Simulation summary

At the r2SCAN meta-GGA level, MgTaRuRh (F-43m) shows an ε2^inter(3 eV) of 23 and an ε2^inter(5 eV) of 12.

At the r2SCAN meta-GGA level, Ca3Rh8B6 (Fmmm) shows an elastic stiffness C11 of 340 GPa, an elastic stiffness C12 of 102 GPa, an elastic stiffness C13 of 104 GPa, an elastic stiffness C22 of 277 GPa, an elastic stiffness C23 of 123 GPa and an elastic stiffness C33 of 379 GPa.

According to r²SCAN+U, Li2Ni(PO4)F (Pnma) has an E_hull of 0.0 meV/atom and a crystal density of 3.49 g/cm3.

At the r2SCAN meta-GGA level, PbGe(BO3)2 (R-3) shows a NN B–O separation of 1.38 angstrom, a NN Ge–O separation of 1.89 angstrom and a NN Pb–O separation of 2.57 angstrom.

According to r²SCAN+rVV10, RbAgPuSeS2 (P21/m) has a zz component of the Se electric-field-gradient tensor in its principal axis system of -13.3 ×10²¹ V/m² and a (Vxx − Vyy)/Vzz at the Se site of 0.28.

At the r2SCAN meta-GGA level, Ba2WN3 (P-1) shows a mean Bader atomic volume of barium of 25.5 Å3, a mean Bader atomic volume of tungsten of 13.9 Å3 and a mean Bader atomic volume of nitrogen of 17.8 Å3.

According to r2SCAN meta-GGA, Ti4Ir7Sn6 (Im-3m) has an ωp of 1.15 eV, a r.m.s. Fermi speed of 1.60 ×10⁵ m/s, a ρ0λ product of 64.8 ×10⁻¹⁶ Ω m² and a current spin polarisation P of 90 %.

At the HSE06 hybrid DFT level, KCaErCl6 (P-31c) (remark: 4f levels left out) shows a calculated minimum vertical gap between the valence and conduction bands of 6.97 eV.

According to r2SCAN meta-GGA, Hf4BN2 (Cmcm) has a worst-axis ρ0λ of 34.4 ×10⁻¹⁶ Ω m².

According to r²SCAN+U, Na2UNpO6 (P21/c) has a volume per atom of 14 Å³ per atom.

At the r2SCAN meta-GGA level, YMgAuZn (F-43m) shows an ε2^inter(0.5 eV) of 56, an ε2^inter(0.75 eV) of 43, an ε2^inter(1 eV) of 30, an ε2^inter(1.25 eV) of 24, an ε2^inter(1.5 eV) of 17 and an ε2^inter(2 eV) of 9.1.

According to r2SCAN meta-GGA, SrCu2O4 (I41/a) has a bulk modulus B of 123 GPa.

At the r2SCAN meta-GGA level, PrMn2Si2 (I4/mmm) shows a Fermi-level DOS projected onto Pr 5d orbitals (per eV per Pr atom) of 0.53, a Fermi-level DOS projected onto Mn 3d orbitals (per eV per Mn atom) of 0.84 and a Fermi-level DOS projected onto Si 3p orbitals (per eV per Si atom) of 0.24.

At the r²SCAN shifted to the HSE06 gap level, orthorhombic LaYbO3 (Pnma) shows a refractive index extrapolated to infinite wavelength of 1.87, an ε∞ of 3.50, a real refractive index (589 nm) of 1.89, an optical birefringence (λ → ∞) of 0.041, a birefringence at 589 nm of 0.043 and a constringence of 66.

According to r²SCAN shifted to the HSE06 gap, Li2MgH4 (Pbam) has a direct optical absorption onset E_onset at 1 μm⁻¹ of 5.39 eV, a calculated absorption onset relative to the band gap of 0.83 eV, a direct optical absorption onset E_onset at 10 μm⁻¹ of 5.76 eV, an α at 589 nm (direct transitions only) of 0.00 per μm and an ideal PCE at 0.5 μm absorber thickness (direct transitions only) of 0.0 %.

At the r2SCAN meta-GGA level, TeO3 (Pnna) shows a shear modulus of 47.9 GPa, a Young modulus of 121 GPa, a negative ratio of transverse to axial strain of 0.27, a crystal density of 5.63 g/cm3, a modulus of hydrostatic compression of 76.8 GPa and an elastic anisotropy (universal index) of 1.5. Measurements on TeO3 (R-3c) find a density of 5.1 g/cm³.